r²SCAN+rVV10 run on film of ZnSe(100) [F-43m] on ZnGa2O4(100) [Fd-3m], coincidence cell 2 finished: shortest distance across = 1.96 Å
r²SCAN+rVV10 with HSE06 band edges run on film of Pt(100) [Fm-3m] on Sm2O2S(01-11) [P-3m1] (remark: this method failed a lab check: a barrier's change between two metals on one substrate; 4f levels left out) finished: electron barrier = 2.00 eV, hole barrier = 1.93 eV
r²SCAN+rVV10 with HSE06 band edges run on WSSe monolayer (S side down) contacted by NbSe2 (remark: this method failed a lab check: a barrier's change between two contacts, against spectra) finished: electron barrier = 1.45 eV, hole barrier = 0.479 eV
r²SCAN+rVV10 run on film of LiF(100) [Fm-3m] on CaSnO3(010) [Pnma] finished: work of separation = 1.07 J/m², shortest distance across = 1.95 Å, interface dipole = -1.22 eV
r²SCAN+rVV10 with HSE06 band edges run on KMgF3(100) [Pm-3m] on BaCO3(101) [Pnma] finished: valence offset (film less substrate) = -2.32 eV, conduction offset (film less substrate) = 1.22 eV
an optimally tuned hybrid with spin-orbit coupling run on trigonal NH4NaLi2Lu3Be2F17 (space group P31c) finished: theoretical band gap = 12.33 eV
r²SCAN run on a-LaO0.91N0.39 deposited on GaN (remark: a learned potential made the glass) finished: insulator density = 5.76 g/cm³, insulator's optical permittivity = 5.00
r²SCAN+rVV10 run on film of Au(111) [Fm-3m] on PbF2(111) [Fm-3m], coincidence cell 3 (remark: this method failed a lab check: work of separation) finished: work of separation = 0.510 J/m²
r²SCAN run on PtRu on amorphous ZrO2 (remark: a learned potential made the glass) finished: work function of the parted electrode = 4.95 eV, unrelaxed work of separation = 1.80 J/m²
r²SCAN+rVV10 run on film of SrF2(110) [Fm-3m] on Li3NbO4(110) [I-43m] finished: work of separation = 0.812 J/m², shortest distance across = 1.86 Å, interface dipole = -1.61 eV
r²SCAN run on Sc2InO (space group P63/mmc) finished: mass that the first step takes up as Mg = 16.5 %
r²SCAN+rVV10 with HSE06 band edges run on ZnS(110) [F-43m] on GeSb2Te4(0001) [R-3m] finished: valence offset (film less substrate) = -1.88 eV, conduction offset (film less substrate) = 1.30 eV
r²SCAN+rVV10 run on film of LaB6(111) [Pm-3m] on CaF2(111) [Fm-3m] (remark: this method failed a lab check: work of separation) finished: work of separation = 0.522 J/m²
r²SCAN run on monoclinic Ge2Si2O7 (space group C2) finished: density = 4.41 g/cm³, energy above competing phases = 188 meV/atom, cohesive energy = 5.57 eV/atom
r²SCAN+rVV10 with HSE06 band edges run on monolayer MoTe2 on Cu(110) (remark: this method failed a lab check: a barrier's change between two contacts, against spectra) finished: electron barrier = 0.492 eV, hole barrier = 0.884 eV
r²SCAN+rVV10 run on film of Rb2Te(111) [Fm-3m] on KMnF3(111) [Pm-3m], coincidence cell 2 finished: work of separation = 0.970 J/m², shortest distance across = 2.68 Å, interface dipole = -1.43 eV